DFT results

Formula; Symmetry; Method; g(EF) [per eV per atom]
tetragonal Y₅IrSe₄; I4/mmm; r2SCAN; 0.45
trigonal SrGe₂; P3̄m1; r2SCAN; 0.091
orthorhombic Sr₂Pd₄Sb₃; Cmce; r2SCAN; 0.34
tetragonal HfFeCo₂B; P4/mmm; r2SCAN; 0.46
monoclinic Ca₄PtIn; C2/c; r2SCAN; 0.62
parkerite-type Rh₃Bi₂S₂; -; r2SCAN; 0.30
orthorhombic PtZn₂; Cmcm; r2SCAN; 0.21
monoclinic Pd₂IrTe₄; C2/m; r2SCAN; 0.49
TaNbCTe2; P3m1; r2SCAN+rVV10; 0.18
Ru3Ir; Pmmn; r2SCAN; 0.76
TiVZn; P21/m; r2SCAN; 0.45
triclinic BaTa₄S₈; P1̄; r2SCAN+rVV10; 0.37